Relaxed structures from a DFT study of SiH2Cl2 adsorbed on fluorinated α-Al2O3(0001), with 5.1 terminal F and 5.1 bridging F per nm²

They can include metastable forms and reference structures, such as a clean host or a free molecule. Learned potentials proposed many of the starting structures, and made any amorphous part.

A slab (Al56Cl2F28H2O70Si), relaxed in r2SCAN+rVV10 with the first 42 atoms held:
159
Lattice="12.5758 0 0 -6.2879 10.891 0 0 0 32" pbc="T T F"
F 8.126 1.446 5.001
F 3.639 3.002 5.001
F -0.848 4.56 5
F 7.23 6.113 5.001
F 2.74 7.672 5
F -1.755 9.225 5
F 6.331 10.783 5
Al 0.031 0.167 6.603
Al 8.114 1.724 6.604
Al 3.624 3.28 6.603
Al -0.867 4.836 6.604
Al 7.217 6.391 6.604
Al 2.726 7.947 6.604
Al -1.766 9.503 6.603
F 8.436 0.029 7.319
F 3.944 1.585 7.319
F -0.547 3.14 7.318
F 7.538 4.697 7.318
F 3.046 6.253 7.318
F -1.444 7.808 7.318
F 6.639 9.364 7.318
O 11.106 0.622 7.385
O 1.325 1.072 7.357
O 6.614 2.178 7.385
O 9.409 2.628 7.357
O 2.123 3.734 7.385
O 4.918 4.184 7.357
O -2.368 5.29 7.385
O 0.427 5.74 7.357
O 5.716 6.846 7.385
O -4.065 7.295 7.357
O 1.225 8.402 7.385
O 4.02 8.852 7.357
O -3.267 9.957 7.385
O -0.472 10.407 7.357
Al 5.508 1.033 8.221
Al 1.017 2.589 8.221
Al 9.102 4.145 8.221
Al 4.61 5.701 8.221
Al 0.118 7.257 8.221
Al -4.372 8.813 8.221
Al 3.712 10.369 8.221
Al 2.664 0.47 8.542
Al 10.747 2.026 8.543
Al 6.257 3.582 8.543
Al 1.762 5.137 8.545
Al -2.726 6.693 8.542
Al 5.358 8.249 8.54
Al 0.866 9.805 8.543
O 4.29 0.11 9.469
O 6.813 0.526 9.489
O 9.611 0.9 9.469
O -0.202 1.666 9.47
O 2.322 2.082 9.489
O 5.12 2.456 9.469
O 7.884 3.218 9.468
O 10.407 3.634 9.489
O 0.624 4.01 9.472
O 3.389 4.777 9.469
O 5.913 5.195 9.483
O 8.714 5.566 9.462
O -1.1 6.334 9.468
O 1.423 6.748 9.488
O 4.219 7.124 9.466
O 6.982 7.893 9.459
O -3.065 8.309 9.484
O -0.271 8.679 9.469
O 2.492 9.446 9.468
O 5.016 9.862 9.488
O -4.76 10.238 9.466
Al 0.016 0.01 10.293
Al 8.101 1.564 10.297
Al 3.608 3.122 10.295
Al -0.889 4.679 10.304
Al 7.203 6.237 10.287
Al 2.708 7.789 10.292
Al -1.781 9.343 10.298
Al 5.377 1.031 10.821
Al 0.88 2.587 10.824
Al 8.969 4.142 10.823
Al 4.479 5.697 10.818
Al -0.02 7.251 10.825
Al -4.501 8.813 10.814
Al 3.582 10.366 10.82
O 11.154 0.516 11.631
O 6.663 2.072 11.634
O 2.169 3.624 11.632
O 4.694 4.04 11.649
O 7.447 4.806 11.623
O -2.31 5.173 11.62
O 5.763 6.739 11.624
O 8.285 7.165 11.624
O 1.271 8.292 11.627
O 3.798 8.706 11.649
O 6.563 9.478 11.643
O -3.217 9.854 11.63
O 8.358 0.141 11.651
O 1.104 0.932 11.653
O 3.866 1.694 11.655
O 9.189 2.487 11.663
O -0.63 3.247 11.67
O 0.205 5.594 11.653
O 2.968 6.361 11.652
O -1.531 7.915 11.657
O -0.692 10.265 11.652
Al 2.73 0.568 12.582
Al 10.81 2.125 12.596
Al 6.331 3.691 12.572
Al 1.827 5.236 12.578
Al -2.683 6.779 12.595
Al 5.434 8.345 12.565
Al 0.935 9.906 12.573
Al 12.464 0.005 12.884
Al 7.971 1.572 12.895
Al 3.478 3.119 12.888
Al -1.03 4.671 12.904
Al 7.087 6.228 12.879
Al 2.578 7.779 12.884
Al -1.914 9.336 12.891
O 6.869 0.422 13.735
O 2.371 1.977 13.74
O 5.968 5.093 13.723
F 8.671 5.703 13.657
O 1.472 6.642 13.735
O -3.022 8.206 13.739
O 5.074 9.746 13.721
F 9.545 0.981 13.802
O -0.425 1.514 13.772
F 5.04 2.571 13.81
O 7.663 3.094 13.768
O 10.444 3.533 13.78
F 0.548 4.121 13.815
O 3.17 4.633 13.763
O -1.316 6.191 13.765
F 4.139 7.232 13.819
O 6.765 7.742 13.754
F -0.346 8.794 13.809
O 2.268 9.293 13.756
F -4.835 10.347 13.802
O -2.213 10.857 13.769
Al 5.368 0.881 14.505
Al 0.868 2.429 14.514
Al 4.469 5.54 14.504
Al -0.028 7.099 14.512
Al -4.524 8.643 14.518
Al 3.575 10.173 14.503
Al 8.952 3.921 14.647
F 8.737 4.944 15.947
F 5.409 1.184 16.111
F 0.832 2.687 16.124
F 4.484 5.742 16.123
F -0.034 7.36 16.121
F -4.556 8.932 16.122
F 3.611 10.304 16.128
Cl 9.022 2.211 16.455
H 6.573 3.703 16.938
Si 7.678 3.218 17.773
H 8.467 4.218 18.494
Cl 7.041 1.785 19.048

A slab (Al56Cl2F28H2O70Si), relaxed in r2SCAN+rVV10 with the first 42 atoms held:
159
Lattice="12.5758 0 0 -6.2879 10.891 0 0 0 32" pbc="T T F"
F 8.126 1.446 5.001
F 3.639 3.002 5.001
F -0.848 4.56 5
F 7.23 6.113 5.001
F 2.74 7.672 5
F -1.755 9.225 5
F 6.331 10.783 5
Al 0.031 0.167 6.603
Al 8.114 1.724 6.604
Al 3.624 3.28 6.603
Al -0.867 4.836 6.604
Al 7.217 6.391 6.604
Al 2.726 7.947 6.604
Al -1.766 9.503 6.603
F 8.436 0.029 7.319
F 3.944 1.585 7.319
F -0.547 3.14 7.318
F 7.538 4.697 7.318
F 3.046 6.253 7.318
F -1.444 7.808 7.318
F 6.639 9.364 7.318
O 11.106 0.622 7.385
O 1.325 1.072 7.357
O 6.614 2.178 7.385
O 9.409 2.628 7.357
O 2.123 3.734 7.385
O 4.918 4.184 7.357
O -2.368 5.29 7.385
O 0.427 5.74 7.357
O 5.716 6.846 7.385
O -4.065 7.295 7.357
O 1.225 8.402 7.385
O 4.02 8.852 7.357
O -3.267 9.957 7.385
O -0.472 10.407 7.357
Al 5.508 1.033 8.221
Al 1.017 2.589 8.221
Al 9.102 4.145 8.221
Al 4.61 5.701 8.221
Al 0.118 7.257 8.221
Al -4.372 8.813 8.221
Al 3.712 10.369 8.221
Al 2.664 0.47 8.541
Al 10.747 2.026 8.543
Al 6.257 3.582 8.543
Al 1.762 5.137 8.544
Al -2.727 6.693 8.542
Al 5.358 8.249 8.54
Al 0.865 9.804 8.543
O 4.291 0.11 9.468
O 6.814 0.527 9.49
O 9.612 0.9 9.469
O -0.202 1.666 9.47
O 2.323 2.082 9.488
O 5.121 2.456 9.468
O 7.884 3.218 9.469
O 10.408 3.634 9.489
O 0.625 4.01 9.471
O 3.39 4.777 9.468
O 5.913 5.195 9.483
O 8.714 5.566 9.463
O -1.101 6.333 9.469
O 1.423 6.748 9.487
O 4.219 7.124 9.466
O 6.982 7.892 9.46
O -3.066 8.307 9.483
O -0.272 8.679 9.469
O 2.492 9.446 9.468
O 5.016 9.862 9.488
O -4.761 10.237 9.466
Al 0.016 0.01 10.293
Al 8.102 1.565 10.299
Al 3.609 3.121 10.293
Al -0.888 4.678 10.305
Al 7.203 6.236 10.289
Al 2.707 7.789 10.292
Al -1.782 9.344 10.297
Al 5.38 1.031 10.82
Al 0.882 2.587 10.822
Al 8.968 4.142 10.824
Al 4.479 5.698 10.818
Al -0.021 7.25 10.825
Al -4.502 8.811 10.815
Al 3.582 10.367 10.821
O 11.156 0.516 11.633
O 6.665 2.074 11.637
O 2.17 3.625 11.63
O 4.696 4.042 11.649
O 7.446 4.807 11.626
O -2.313 5.171 11.626
O 5.761 6.74 11.625
O 8.285 7.163 11.628
O 1.27 8.293 11.627
O 3.796 8.709 11.65
O 6.562 9.477 11.644
O -3.217 9.851 11.627
O 8.358 0.142 11.653
O 1.105 0.931 11.651
O 3.869 1.695 11.651
O 9.19 2.486 11.662
O -0.627 3.246 11.669
O 0.204 5.593 11.652
O 2.966 6.362 11.65
O -1.532 7.913 11.658
O -0.692 10.265 11.651
Al 2.733 0.568 12.576
Al 10.813 2.122 12.594
Al 6.33 3.693 12.576
Al 1.827 5.237 12.576
Al -2.683 6.777 12.599
Al 5.43 8.346 12.568
Al 0.932 9.909 12.575
Al 12.468 0.004 12.885
Al 7.972 1.577 12.898
Al 3.483 3.12 12.885
Al -1.031 4.667 12.906
Al 7.082 6.23 12.881
Al 2.575 7.78 12.884
Al -1.915 9.333 12.89
O 6.868 0.427 13.738
O 2.379 1.976 13.733
O 5.963 5.095 13.727
F 8.655 5.699 13.677
O 1.47 6.642 13.733
O -3.024 8.204 13.742
O 5.074 9.75 13.726
F 9.55 0.977 13.8
O -0.415 1.513 13.775
F 5.045 2.57 13.809
O 7.671 3.105 13.768
O 10.451 3.517 13.777
F 0.551 4.122 13.813
O 3.17 4.633 13.761
O -1.316 6.189 13.764
F 4.139 7.238 13.808
O 6.763 7.744 13.756
F -0.347 8.794 13.808
O 2.264 9.294 13.759
F -4.833 10.347 13.797
O -2.215 10.854 13.761
Al 5.361 0.875 14.508
Al 0.881 2.434 14.504
Al 4.463 5.545 14.507
Al -0.03 7.097 14.515
Al -4.525 8.645 14.52
Al 3.571 10.177 14.497
Al 8.965 3.941 14.64
F 9.023 4.908 15.972
F 5.363 1.144 16.117
F 0.879 2.699 16.116
F 4.449 5.793 16.118
F -0.022 7.371 16.121
F -4.575 8.963 16.118
F 3.608 10.288 16.133
Cl 8.599 2.108 16.45
H 11.4 1.452 16.67
Si 10.343 1.822 17.611
Cl -1.778 3.583 18.489
H 9.962 0.813 18.603

A slab (Al56Cl2F28H2O70Si), relaxed in r2SCAN+rVV10 with the first 42 atoms held:
159
Lattice="12.5758 0 0 -6.2879 10.891 0 0 0 32" pbc="T T F"
F 8.126 1.446 5.001
F 3.639 3.002 5.001
F -0.848 4.56 5
F 7.23 6.113 5.001
F 2.74 7.672 5
F -1.755 9.225 5
F 6.331 10.783 5
Al 0.031 0.167 6.603
Al 8.114 1.724 6.604
Al 3.624 3.28 6.603
Al -0.867 4.836 6.604
Al 7.217 6.391 6.604
Al 2.726 7.947 6.604
Al -1.766 9.503 6.603
F 8.436 0.029 7.319
F 3.944 1.585 7.319
F -0.547 3.14 7.318
F 7.538 4.697 7.318
F 3.046 6.253 7.318
F -1.444 7.808 7.318
F 6.639 9.364 7.318
O 11.106 0.622 7.385
O 1.325 1.072 7.357
O 6.614 2.178 7.385
O 9.409 2.628 7.357
O 2.123 3.734 7.385
O 4.918 4.184 7.357
O -2.368 5.29 7.385
O 0.427 5.74 7.357
O 5.716 6.846 7.385
O -4.065 7.295 7.357
O 1.225 8.402 7.385
O 4.02 8.852 7.357
O -3.267 9.957 7.385
O -0.472 10.407 7.357
Al 5.508 1.033 8.221
Al 1.017 2.589 8.221
Al 9.102 4.145 8.221
Al 4.61 5.701 8.221
Al 0.118 7.257 8.221
Al -4.372 8.813 8.221
Al 3.712 10.369 8.221
Al 2.662 0.471 8.543
Al 10.748 2.026 8.542
Al 6.253 3.581 8.545
Al 1.765 5.138 8.542
Al -2.727 6.693 8.54
Al 5.357 8.249 8.543
Al 0.868 9.805 8.542
O 4.289 0.11 9.47
O 6.814 0.526 9.488
O 9.611 0.9 9.469
O -0.2 1.662 9.468
O 2.323 2.078 9.489
O 5.115 2.454 9.472
O 7.881 3.221 9.469
O 10.405 3.639 9.483
O 0.63 4.01 9.462
O 3.391 4.778 9.468
O 5.915 5.192 9.487
O 8.71 5.567 9.466
O -1.103 6.337 9.459
O 1.426 6.753 9.484
O 4.221 7.123 9.469
O 6.984 7.89 9.468
O -3.068 8.306 9.488
O -0.269 8.682 9.466
O 2.494 9.446 9.47
O 5.017 9.861 9.49
O -4.761 10.235 9.468
Al 0.017 0.008 10.297
Al 8.099 1.565 10.294
Al 3.602 3.123 10.305
Al -0.881 4.681 10.287
Al 7.199 6.233 10.292
Al 2.71 7.787 10.298
Al -1.781 9.345 10.293
Al 5.371 1.032 10.824
Al 0.885 2.586 10.823
Al 8.971 4.142 10.818
Al 4.471 5.694 10.825
Al -0.01 7.257 10.814
Al -4.502 8.81 10.82
Al 3.581 10.366 10.821
O 11.154 0.516 11.635
O 6.66 2.068 11.632
O 9.185 2.484 11.649
O -0.638 3.251 11.622
O 2.181 3.617 11.622
O -2.323 5.184 11.625
O 0.2 5.61 11.623
O 5.762 6.736 11.627
O 8.289 7.15 11.649
O -1.521 7.922 11.642
O 1.275 8.298 11.631
O -3.218 9.851 11.631
O 8.358 0.138 11.656
O 1.105 0.93 11.662
O 3.861 1.69 11.671
O 4.696 4.038 11.653
O 7.459 4.804 11.652
O 2.96 6.359 11.658
O 3.799 8.71 11.653
O 6.562 9.477 11.65
O -0.693 10.267 11.653
Al 2.725 0.568 12.597
Al 10.823 2.137 12.57
Al 6.317 3.68 12.577
Al 1.808 5.222 12.597
Al -2.651 6.79 12.565
Al 5.427 8.35 12.573
Al 0.933 9.903 12.583
Al 12.464 0.018 12.895
Al 7.968 1.563 12.887
Al 3.459 3.113 12.907
Al -0.998 4.673 12.879
Al 7.069 6.223 12.885
Al 2.577 7.779 12.891
Al -1.908 9.339 12.884
O 6.863 0.42 13.74
O 10.458 3.537 13.723
F 0.583 4.149 13.655
O 5.963 5.086 13.735
O 1.469 6.651 13.74
O -3.01 8.19 13.72
O 5.074 9.758 13.735
F 9.53 1.014 13.814
O -0.421 1.541 13.766
O 2.359 1.971 13.782
F 5.039 2.564 13.816
O 7.66 3.076 13.762
O 3.176 4.635 13.766
F 8.629 5.676 13.821
O -1.32 6.187 13.754
F 4.145 7.239 13.808
O 6.759 7.738 13.756
F -0.343 8.791 13.799
O 2.279 9.3 13.772
F -4.827 10.315 13.803
O -2.22 10.847 13.772
Al 5.36 0.872 14.514
Al 8.959 3.984 14.503
Al 4.463 5.543 14.513
Al -0.033 7.087 14.52
Al -4.508 8.616 14.503
Al 3.573 10.216 14.5
Al 0.869 2.366 14.65
F 0.721 3.388 15.947
F 5.333 1.126 16.125
F 8.97 4.175 16.124
F 4.463 5.817 16.12
F -0.064 7.392 16.12
F -4.47 8.739 16.128
F 3.634 10.518 16.11
Cl 0.833 0.611 16.459
H 10.998 2.176 16.835
Si -0.658 1.455 17.722
H 11.366 0.282 18.405
Cl 0.232 2.68 19.053

A slab (Al56Cl2F28H2O70Si), relaxed in r2SCAN+rVV10 with the first 42 atoms held:
159
Lattice="12.5758 0 0 -6.2879 10.891 0 0 0 32" pbc="T T F"
F 8.126 1.446 5.001
F 3.639 3.002 5.001
F -0.848 4.56 5
F 7.23 6.113 5.001
F 2.74 7.672 5
F -1.755 9.225 5
F 6.331 10.783 5
Al 0.031 0.167 6.603
Al 8.114 1.724 6.604
Al 3.624 3.28 6.603
Al -0.867 4.836 6.604
Al 7.217 6.391 6.604
Al 2.726 7.947 6.604
Al -1.766 9.503 6.603
F 8.436 0.029 7.319
F 3.944 1.585 7.319
F -0.547 3.14 7.318
F 7.538 4.697 7.318
F 3.046 6.253 7.318
F -1.444 7.808 7.318
F 6.639 9.364 7.318
O 11.106 0.622 7.385
O 1.325 1.072 7.357
O 6.614 2.178 7.385
O 9.409 2.628 7.357
O 2.123 3.734 7.385
O 4.918 4.184 7.357
O -2.368 5.29 7.385
O 0.427 5.74 7.357
O 5.716 6.846 7.385
O -4.065 7.295 7.357
O 1.225 8.402 7.385
O 4.02 8.852 7.357
O -3.267 9.957 7.385
O -0.472 10.407 7.357
Al 5.508 1.033 8.221
Al 1.017 2.589 8.221
Al 9.102 4.145 8.221
Al 4.61 5.701 8.221
Al 0.118 7.257 8.221
Al -4.372 8.813 8.221
Al 3.712 10.369 8.221
Al 2.664 0.47 8.542
Al 10.747 2.026 8.541
Al 6.257 3.582 8.544
Al 1.763 5.137 8.543
Al -2.727 6.694 8.541
Al 5.358 8.249 8.54
Al 0.866 9.805 8.543
O 4.29 0.111 9.47
O 6.813 0.528 9.492
O 9.611 0.9 9.469
O -0.202 1.666 9.469
O 2.323 2.082 9.489
O 5.121 2.456 9.472
O 7.884 3.217 9.47
O 10.407 3.633 9.487
O 0.626 4.011 9.469
O 3.39 4.776 9.469
O 5.914 5.194 9.484
O 8.713 5.566 9.462
O -1.1 6.335 9.465
O 1.424 6.748 9.486
O 4.22 7.123 9.465
O 6.981 7.893 9.459
O -3.066 8.309 9.483
O -0.271 8.68 9.469
O 2.492 9.446 9.468
O 5.016 9.862 9.488
O -4.761 10.238 9.466
Al 0.015 0.011 10.293
Al 8.102 1.565 10.3
Al 3.609 3.122 10.297
Al -0.888 4.679 10.296
Al 7.203 6.237 10.289
Al 2.709 7.788 10.29
Al -1.782 9.344 10.297
Al 5.379 1.032 10.824
Al 0.883 2.587 10.821
Al 8.968 4.143 10.824
Al 4.481 5.695 10.819
Al -0.021 7.252 10.823
Al -4.503 8.813 10.814
Al 3.581 10.366 10.82
O 11.153 0.517 11.63
O 6.665 2.074 11.645
O 2.171 3.623 11.633
O 7.448 4.801 11.63
O -2.308 5.178 11.611
O 0.207 5.595 11.648
O 2.968 6.36 11.65
O 5.763 6.737 11.626
O 8.283 7.165 11.623
O 1.269 8.292 11.626
O 3.797 8.707 11.647
O 6.561 9.477 11.644
O -3.218 9.853 11.629
O 8.358 0.142 11.652
O 1.104 0.932 11.654
O 3.866 1.695 11.659
O 9.188 2.487 11.663
O -0.626 3.248 11.66
O 4.696 4.04 11.654
O -1.531 7.916 11.656
O -0.693 10.265 11.654
Al 2.728 0.569 12.584
Al 10.813 2.13 12.587
Al 6.334 3.688 12.587
Al 1.829 5.236 12.575
Al -2.685 6.779 12.592
Al 5.43 8.344 12.568
Al 0.934 9.907 12.573
Al 12.461 0.004 12.884
Al 7.974 1.569 12.902
Al 3.48 3.119 12.891
Al -1.025 4.677 12.889
Al 7.086 6.227 12.881
Al 2.577 7.779 12.88
Al -1.916 9.335 12.89
O 6.866 0.42 13.74
O 2.368 1.98 13.747
O 5.97 5.091 13.732
F 8.669 5.704 13.655
O 1.473 6.642 13.733
O -3.024 8.205 13.738
O 5.071 9.748 13.724
F 9.538 0.977 13.808
O -0.426 1.515 13.765
F 5.043 2.569 13.815
O 7.678 3.084 13.797
O 10.454 3.541 13.755
F 0.552 4.126 13.806
O 3.172 4.633 13.763
O -1.316 6.192 13.758
F 4.142 7.235 13.808
O 6.764 7.742 13.755
F -0.35 8.791 13.818
O 2.264 9.291 13.752
F -4.838 10.347 13.802
O -2.218 10.856 13.766
Al 5.363 0.873 14.511
Al 0.86 2.436 14.506
Al 4.468 5.544 14.508
Al -0.028 7.095 14.508
Al -4.525 8.644 14.518
Al 3.568 10.17 14.505
Al 8.978 3.923 14.649
F 8.848 4.969 15.941
F 5.37 1.14 16.121
F 0.764 2.716 16.115
F 4.45 5.784 16.12
F -0.046 7.308 16.126
F -4.552 8.941 16.12
F 3.559 10.274 16.132
Cl 9.413 2.289 16.472
H -1.323 4.487 16.936
Si 10.359 3.685 17.779
H 9.293 4.385 18.5
Cl -1.146 2.545 19.058

A slab (Al56Cl2F28H2O70Si), relaxed in r2SCAN+rVV10 with the first 42 atoms held:
159
Lattice="12.5758 0 0 -6.2879 10.891 0 0 0 32" pbc="T T F"
F 8.126 1.446 5.001
F 3.639 3.002 5.001
F -0.848 4.56 5
F 7.23 6.113 5.001
F 2.74 7.672 5
F -1.755 9.225 5
F 6.331 10.783 5
Al 0.031 0.167 6.603
Al 8.114 1.724 6.604
Al 3.624 3.28 6.603
Al -0.867 4.836 6.604
Al 7.217 6.391 6.604
Al 2.726 7.947 6.604
Al -1.766 9.503 6.603
F 8.436 0.029 7.319
F 3.944 1.585 7.319
F -0.547 3.14 7.318
F 7.538 4.697 7.318
F 3.046 6.253 7.318
F -1.444 7.808 7.318
F 6.639 9.364 7.318
O 11.106 0.622 7.385
O 1.325 1.072 7.357
O 6.614 2.178 7.385
O 9.409 2.628 7.357
O 2.123 3.734 7.385
O 4.918 4.184 7.357
O -2.368 5.29 7.385
O 0.427 5.74 7.357
O 5.716 6.846 7.385
O -4.065 7.295 7.357
O 1.225 8.402 7.385
O 4.02 8.852 7.357
O -3.267 9.957 7.385
O -0.472 10.407 7.357
Al 5.508 1.033 8.221
Al 1.017 2.589 8.221
Al 9.102 4.145 8.221
Al 4.61 5.701 8.221
Al 0.118 7.257 8.221
Al -4.372 8.813 8.221
Al 3.712 10.369 8.221
Al 2.663 0.469 8.54
Al 10.746 2.025 8.543
Al 6.257 3.582 8.542
Al 1.765 5.139 8.542
Al -2.726 6.694 8.543
Al 5.355 8.248 8.545
Al 0.867 9.805 8.543
O 4.287 0.113 9.459
O 6.816 0.529 9.483
O 9.611 0.9 9.47
O -0.203 1.665 9.469
O 2.321 2.081 9.487
O 5.12 2.458 9.466
O 7.884 3.222 9.469
O 10.407 3.639 9.489
O 0.629 4.011 9.467
O 3.391 4.777 9.469
O 5.916 5.194 9.488
O 8.713 5.568 9.469
O -1.1 6.33 9.466
O 1.425 6.746 9.488
O 4.218 7.122 9.472
O 6.983 7.889 9.469
O -3.07 8.307 9.483
O -0.269 8.678 9.463
O 2.493 9.446 9.47
O 5.016 9.86 9.489
O -4.763 10.236 9.467
Al 0.013 0.008 10.294
Al 8.099 1.563 10.297
Al 3.608 3.121 10.291
Al -0.88 4.678 10.292
Al 7.201 6.234 10.295
Al 2.704 7.791 10.307
Al -1.78 9.348 10.291
Al 5.38 1.031 10.814
Al 0.886 2.585 10.817
Al 8.97 4.143 10.82
Al 4.474 5.699 10.822
Al -0.015 7.256 10.824
Al -4.503 8.809 10.82
Al 3.572 10.362 10.828
O 11.153 0.515 11.634
O 3.868 1.696 11.643
O 6.665 2.073 11.628
O -0.627 3.252 11.648
O 2.174 3.623 11.627
O -2.322 5.187 11.637
O 5.762 6.736 11.632
O -1.538 7.918 11.623
O 1.283 8.281 11.624
O -3.22 9.85 11.627
O -0.698 10.277 11.624
O 8.349 0.134 11.659
O 1.103 0.93 11.653
O 9.19 2.488 11.654
O 4.698 4.042 11.65
O 7.46 4.807 11.656
O 0.203 5.598 11.653
O 2.965 6.356 11.668
O 8.287 7.153 11.652
O 3.799 8.705 11.654
O 6.561 9.474 11.653
Al 2.74 0.562 12.567
Al 10.815 2.129 12.575
Al 6.323 3.679 12.579
Al 1.829 5.23 12.585
Al -2.649 6.809 12.578
Al 5.418 8.35 12.578
Al 0.907 9.884 12.605
Al 12.461 0.003 12.889
Al 7.966 1.553 12.888
Al 3.489 3.113 12.881
Al -1.014 4.693 12.884
Al 7.07 6.232 12.888
Al 2.556 7.775 12.911
Al -1.892 9.338 12.885
O 6.862 0.427 13.744
O 2.386 1.966 13.728
O 10.469 3.539 13.74
O 5.965 5.088 13.739
O -3.019 8.206 13.729
F -0.321 8.82 13.66
O 5.067 9.756 13.739
F 9.539 1.019 13.806
O -0.419 1.52 13.771
F 5.05 2.564 13.798
O 7.666 3.075 13.763
F 0.567 4.103 13.763
O 3.172 4.618 13.767
F 8.633 5.681 13.816
O -1.312 6.212 13.773
O 1.465 6.619 13.775
F 4.14 7.229 13.818
O 6.762 7.745 13.764
O 2.283 9.302 13.762
F -4.841 10.348 13.813
O -2.218 10.854 13.757
Al 5.359 0.859 14.523
Al 0.888 2.429 14.477
Al 8.956 3.99 14.494
Al 4.46 5.536 14.511
Al -4.518 8.655 14.507
Al 3.564 10.21 14.513
Al -0.001 6.957 14.707
F -0.088 5.387 15.932
F 5.314 1.173 16.122
F 0.918 2.756 16.087
F 8.999 4.252 16.108
F 4.416 5.779 16.124
F -4.53 8.898 16.12
F 3.577 10.505 16.118
Cl 0.11 8.246 16.369
H -1.229 3.506 17.113
Si -0.527 4.747 17.424
H 0.735 4.678 18.162
Cl -1.81 6.046 18.274

A slab (Al56Cl2F28H2O70Si), relaxed in r2SCAN+rVV10 with the first 42 atoms held:
159
Lattice="12.5758 0 0 -6.2879 10.891 0 0 0 32" pbc="T T F"
F 8.126 1.446 5.001
F 3.639 3.002 5.001
F -0.848 4.56 5
F 7.23 6.113 5.001
F 2.74 7.672 5
F -1.755 9.225 5
F 6.331 10.783 5
Al 0.031 0.167 6.603
Al 8.114 1.724 6.604
Al 3.624 3.28 6.603
Al -0.867 4.836 6.604
Al 7.217 6.391 6.604
Al 2.726 7.947 6.604
Al -1.766 9.503 6.603
F 8.436 0.029 7.319
F 3.944 1.585 7.319
F -0.547 3.14 7.318
F 7.538 4.697 7.318
F 3.046 6.253 7.318
F -1.444 7.808 7.318
F 6.639 9.364 7.318
O 11.106 0.622 7.385
O 1.325 1.072 7.357
O 6.614 2.178 7.385
O 9.409 2.628 7.357
O 2.123 3.734 7.385
O 4.918 4.184 7.357
O -2.368 5.29 7.385
O 0.427 5.74 7.357
O 5.716 6.846 7.385
O -4.065 7.295 7.357
O 1.225 8.402 7.385
O 4.02 8.852 7.357
O -3.267 9.957 7.385
O -0.472 10.407 7.357
Al 5.508 1.033 8.221
Al 1.017 2.589 8.221
Al 9.102 4.145 8.221
Al 4.61 5.701 8.221
Al 0.118 7.257 8.221
Al -4.372 8.813 8.221
Al 3.712 10.369 8.221
Al 2.662 0.469 8.543
Al 10.748 2.026 8.542
Al 6.256 3.583 8.542
Al 1.765 5.139 8.542
Al -2.729 6.692 8.545
Al 5.358 8.249 8.543
Al 0.867 9.805 8.541
O 4.289 0.109 9.468
O 6.813 0.526 9.488
O 9.612 0.902 9.468
O -0.201 1.665 9.47
O 2.321 2.082 9.487
O 5.121 2.455 9.466
O 7.883 3.222 9.469
O 10.407 3.637 9.488
O 0.627 4.011 9.467
O 3.391 4.776 9.465
O 5.916 5.191 9.488
O 8.71 5.566 9.471
O -1.102 6.334 9.469
O 1.421 6.751 9.485
O 4.222 7.123 9.464
O 6.984 7.89 9.469
O -3.068 8.304 9.488
O -0.271 8.68 9.467
O 2.491 9.448 9.463
O 5.019 9.864 9.486
O -4.762 10.235 9.471
Al 0.015 0.007 10.3
Al 8.1 1.566 10.293
Al 3.61 3.122 10.288
Al -0.884 4.678 10.294
Al 7.197 6.234 10.304
Al 2.711 7.793 10.294
Al -1.783 9.343 10.294
Al 5.379 1.03 10.818
Al 0.884 2.586 10.819
Al 8.966 4.143 10.823
Al 4.478 5.701 10.823
Al -0.01 7.255 10.82
Al -4.513 8.806 10.827
Al 3.583 10.367 10.818
O 8.359 0.141 11.648
O 11.156 0.518 11.634
O 3.864 1.695 11.642
O 6.666 2.069 11.627
O 2.168 3.629 11.627
O -2.321 5.18 11.629
O 0.203 5.596 11.649
O 2.958 6.365 11.627
O 5.773 6.73 11.625
O 1.273 8.294 11.63
O 3.795 8.72 11.633
O -3.22 9.848 11.63
O 1.104 0.93 11.654
O 9.19 2.486 11.65
O -0.625 3.249 11.656
O 4.696 4.043 11.65
O 7.455 4.803 11.663
O 8.29 7.151 11.653
O -1.523 7.918 11.653
O 6.553 9.469 11.662
O -0.693 10.265 11.652
Al 2.733 0.571 12.571
Al 10.814 2.124 12.582
Al 6.32 3.678 12.587
Al 1.839 5.25 12.57
Al -2.665 6.792 12.577
Al 5.4 8.331 12.608
Al 0.941 9.9 12.573
Al 12.46 0 12.894
Al 7.975 1.56 12.884
Al 3.477 3.131 12.876
Al -1.016 4.675 12.887
Al 7.053 6.223 12.905
Al 2.6 7.782 12.891
Al -1.911 9.338 12.887
O 6.87 0.416 13.733
O 2.385 1.979 13.73
O 10.453 3.533 13.737
O 1.472 6.648 13.728
F 4.172 7.26 13.692
O -3.017 8.199 13.736
O 5.065 9.763 13.748
F 9.54 1.013 13.801
O -0.413 1.523 13.775
F 5.059 2.549 13.759
O 7.665 3.071 13.765
F 0.544 4.124 13.815
O 3.165 4.647 13.756
O 5.958 5.077 13.768
F 8.636 5.672 13.807
O -1.322 6.188 13.761
O 6.772 7.744 13.77
F -0.35 8.791 13.815
O 2.273 9.3 13.761
F -4.834 10.351 13.811
O -2.217 10.854 13.763
Al 5.368 0.874 14.492
Al 0.885 2.438 14.498
Al 8.953 3.978 14.527
Al -0.027 7.097 14.505
Al -4.517 8.653 14.514
Al 3.561 10.202 14.522
Al 4.473 5.419 14.656
F 4.486 3.884 15.895
F 4.372 6.365 16.009
F 5.348 1.169 16.102
F 0.996 2.733 16.107
F -0.038 7.324 16.121
F -4.511 8.93 16.122
F 3.526 10.506 16.124
Cl 8.925 4.26 16.575
Si 3.955 3.768 17.481
H 3.596 2.359 17.637
H 2.859 4.733 17.583
Cl 5.534 4.274 18.616
